{"formula": "Zr6RuAl2 (0001) surface", "sg": "P-62m", "xc": "DFT (r2SCAN)", "surface energy σ [J m-2]": 1.82}
{"formula": "Sc5As3Te2 (01-18) surface", "sg": "R-3m", "xc": "DFT (r2SCAN)", "surface energy σ [J m-2]": 0.96}
{"formula": "ScHfNb4 (10-12) surface", "sg": "P-3m1", "xc": "DFT (PBEsol)", "surface energy σ [J m-2]": 2.05}
{"formula": "ordered Ba0.5Ca0.5Ir2 (100) surface", "sg": "F-43m", "xc": "DFT (r2SCAN)", "surface energy σ [J m-2]": 1.11}
{"formula": "InAl4BiSb4 (11-20) surface", "sg": "R3m", "xc": "r2SCAN+rVV10", "surface energy σ [J m-2]": 0.66}
{"formula": "Na3SnCl7 (22-1) surface", "sg": "Cm", "xc": "r2SCAN+rVV10", "remark": "perhaps lowered by a distortion", "surface energy σ [J m-2]": 0.19}
{"formula": "Mn2Al8C5", "sg": "R-3m", "case": "(0001) surface", "xc": "DFT (r2SCAN)", "surface energy σ [J m-2]": 1.17}
{"formula": "TiNbO4 (102) surface", "sg": "P2_12_12", "xc": "DFT (r2SCAN)", "surface energy σ [J m-2]": 1.08}